Cd$_{4}$ZnS$_{5}$, (010) slab, approximately 10 Å thick, {110} in cubic notation by HSE06 => electron affinity (EA) 3.87 eV